At the LAK ΔSCF on r2SCAN geometries level, an In atom (with a share of the trapped electrons; neighbours O at 2.24, 2.25, 2.44 and 2.63 Å; nearest metal Ga at 3.15 Å; 3.74 Å from the defect) at an O vacancy holding one H (charge -1; as H on metal; the missing O was bonded to 2 In and 1 Ga; nearest metals Ga at 1.7 Å, In at 2.6 Å, Ga at 3.2 Å, Zn at 3.3 Å and In at 3.5 Å) in a-InGaZnO4 at a low density of 4.75 g/cm³ (remark: not checked against measurements; a learned potential made the glass; it may ionize in a larger cell; metals trap two of the electrons, and in HSE06 such forms are almost never as stable as charge +1; without the cell's charged background, about 0.2 eV higher per unit of positive charge) shows an In 3d XPS binding energy shift vs. the mean over In atoms in the defect-free film of -1.20 eV.